## Al₄Ga₂P₃As₃ (P3m1, trigonal), Hg on the Al site (Hg_Al) (site 4 of 4), 1 out of 16
HSE06 results
remark: doubtful
cell spin magnetic moment: 0.000 Bohr magnetons
max. atomic spin moment ms: 0.000 Bohr magnetons

## Mg2Rh3In (P4/mmm), (110) surface, 6.6 Å film
r²SCAN results
average nearest-neighbour interatomic distance: 2.662 Å
z_max − z_min of the slab's atomic positions: 4.811 Å
closest atom–atom distance: 2.589 Å

## GaNb₄C₂P (P6̄m2, hexagonal), Sn on the Ga site (Sn_Ga), 1 out of 4
r²SCAN results
unit-cell edge length a: 3.246 Å
unit-cell edge length c: 12.53 Å
⟨d⟩ from the doped site to its 6 NNs: 2.893 Å
ΔV/V (per-atom volumes): 1.334 %

## Rh3Al (I4/mmm), (100) surface, 7.6 Å film
HSE06 results
WF: 4.9 eV

## Al₄MoTi (I4̄m2, tetragonal), neutral Al vacancy (V_Al) (next to 8 Al and 4 Mo), supercell size: 48 atoms
r2SCAN+SOC results
average DOS within approximately ±0.4 eV of the Fermi level: 0.564 states/eV per atom

## silica (SiO₂) (Ibam, orthorhombic), Ge on the Si site (Ge_Si) (site 1 of 2), 1 out of 18
HSE06 results
theoretical widest band gap in the vicinity of the Fermi level: 7.393 eV
theoretical electronic gap between occupied and empty levels: 7.393 eV
measured: undoped SiO2 (amorphous, fused silica): band gap = 9.0 eV (298 K)

## ordered Ba₀.₅Ca₀.₅RhGe (P4mm, tetragonal), Si on the Ge site (Si_Ge) (site 2 of 2), 1 out of 8
AM05 results
remark: doubtful: it includes the strain energy of another functional's geometry
energy of substitution: -0.3 eV

## zinc bromide (ZnBr₂), 2D slab
LDA results
valence band maximum below the vacuum level: 7.0 eV